Calculated properties

| crystal | case | theory | remark | segregation energy from an interstitial site in bulk RhAl (negative if bound) (most stable site) [eV] |
|---|---|---|---|---|
| C interstitial at the Σ5 (310)[001] symmetric tilt grain boundary in CsCl-type RhAl | one solute atom per 0.84 nm² | GGA-PBEsol | not checked against measurements | -2.86 |